First-principles data

When a S_{i} center in Sc6Sb5Te (C2/m) is calculated with r2SCAN+rVV10, the volume that one added S atom takes up is 28.0 Å³ and the change of the cell's net moment with one S atom added is 0.00 μB.
When a S_{i} center in VMoC (P3m1) is calculated with DFT (r2SCAN), the volume that one added S atom takes up is 12.7 Å³ and the change of the cell's net moment with one S atom added is 0.00 μB.